{"compound": "α-silicon nitride", "system": "Si-site Mn (MnSi), on the 6c site with 4 N neighbours at a mean 1.74 Å", "method": "DFT (r2SCAN)", "Mn–N nearest-neighbour bond length for charge +1 [angstrom]": 1.77, "distance of the Mn atom from the lattice site, charge +1 [angstrom]": 0.12, "Mn–N nearest-neighbour bond length for charge 0 [angstrom]": 1.80, "distance of the Mn atom from the lattice site, charge 0 [angstrom]": 0.13, "Mn–N nearest-neighbour bond length for charge -1 [angstrom]": 1.87, "distance of the Mn atom from the lattice site, charge -1 [angstrom]": 0.07}